First-principles data

Formula  Space group  Functional  High-energy cut-off of the phonon spectrum [meV]
Y₃Ni₂Ge₃  Cmcm, orthorhombic  r²SCAN  31